compound  symmetry  system  theory  remark  result
reaction Si2Cl6* → 2 SiCl3* on Si-terminated C54-TiSi2(111) precovered with 8.8 Si per nm²  -  supercell area of 1.36 nm²  r2SCAN+rVV10//rev-vdW-DF2  the same calculation in rev-vdW-DF2 missed its lab check on clean surfaces' barriers; DFT didn't follow the whole path  activation barrier from the adsorbed reactant 1.26 eV; reverse activation barrier from the separately adsorbed products 2.45 eV; energy of the transition state relative to the gas-phase reactant 0.72 eV
AlEt3 adsorbed on hydroxylated bixbyite Y2O3(111), with 3.1 bridging OH per nm²  -  non-dissociative adsorption, θ = 0.52 nm⁻²  r2SCAN+rVV10  not checked against measurements; counts from the monomer, though the vapour can be largely dimers  adsorption energy (negative if bound) -2.91 eV
Cu  Fm-3m  solute Co on the (111) surface, unreconstructed, with the A step (close-packed, with a square microfacet), on the vicinal (557) surface with terraces 12.4 Å wide, one Co per 7.6 Å of step, with Co as an adatom on the terrace, in an hcp hollow  DFT-PBEsol  -  height above the unrelaxed terrace 1.73 Å; shortest Co-Cu distance 2.32 Å
InGaZnO₄ (R3m) with [W_Ga] = 4.9×10²⁰ cm⁻³ (4% of all Ga sites)  -  Ga and Zn separated into different layers, periodic neutral dopants, undoped r2SCAN lattice parameters, site sym. 3m, w/o SOC  TASK on r2SCAN geometries  not checked against measurements; another form is close in energy, and other methods may prefer it  calculated mean energy of the majority-spin impurity band in the gap (above the valence band edge) 2.30 eV; calculated bottom of the majority-spin impurity band in the gap (above the valence band edge) 2.30 eV; calculated top of the majority-spin impurity band in the gap (above the valence band edge) 2.31 eV; filling of the majority-spin impurity band in the gap 100 %; share on W of the majority-spin impurity band in the gap 71 %; share on W's neighbors of the majority-spin impurity band in the gap 20 %